Within r²SCAN, a He interstitial defect (He$_\text{i}$) in Ti (titanium) (space group P6$_3$/mmc, no. 194) (another low-energy configuration, He with 4 neighboring Ti, 1.65 Å from the closest Ti site of the perfect crystal) is found to have a d$_{min}$(He-Ti) of 1.88 Å.